DFT results

Crystal  Space group  Method  Heat of formation [eV atom⁻¹]
BaIn6Sn2  #123  r²SCAN  -0.18
Au2Ag2Ga  #15  r²SCAN  -0.07
CaSn2Bi2  P63/mmc  HSE  -0.21
InGaSTe  #46  GGA-PBEsol  -0.25